Calculated properties

Q: What does HSE06 hybrid DFT give for rhombohedral ZnInAsSe (space group R3m, rhombohedral)?
A: The lattice thermal conductivity in its best direction at 300 K by the Boltzmann equation in HSE06 is 9.76 W/(m K).

Q: What does HSE06 hybrid DFT give for ZnAlSbTe (space group R3m)?
A: The lattice thermal conductivity in its best direction at 300 K by the Boltzmann equation in HSE06 is 16.06 W/(m K).

Q: What does HSE06 hybrid DFT give for orthorhombic Ba₂ZnSb₂ (space group Ibam, orthorhombic) (temperature: 300)?
A: The lattice thermal conductivity in its best direction at 300 K by the Boltzmann equation in HSE06 is 1.55 W/(m K), the mean lattice thermal conductivity with one isotope of each element at 300 K by the Boltzmann equation in HSE06 is 1.35 W/(m K), the share of the heat-carrying phonons' scattering that is by four-phonon collisions at 300 K by the Boltzmann equation in HSE06 is 6.9 %, the free path beyond which half of the heat is carried at 300 K by the Boltzmann equation in HSE06 is 20.2 nm, the lattice thermal conductivity along a at 300 K by the Boltzmann equation in HSE06 is 1.35 W/(m K) and the lattice thermal conductivity along b at 300 K by the Boltzmann equation in HSE06 is 1.12 W/(m K).

Q: What does HSE06 hybrid DFT give for MgGa2SnN4 (space group Pmn21) (temperature: 300, grain: 20)?
A: The lattice thermal conductivity in its best direction at 300 K by the Boltzmann equation in HSE06 is 67.06 W/(m K), the mean lattice thermal conductivity with one isotope of each element at 300 K by the Boltzmann equation in HSE06 is 67.64 W/(m K), the share of the heat-carrying phonons' scattering that is by four-phonon collisions at 300 K by the Boltzmann equation in HSE06 is 2.4 %, the free path beyond which half of the heat is carried at 300 K by the Boltzmann equation in HSE06 is 446.2 nm, the lattice thermal conductivity along a at 300 K by the Boltzmann equation in HSE06 is 59.73 W/(m K) and the lattice thermal conductivity along b at 300 K by the Boltzmann equation in HSE06 is 59.86 W/(m K).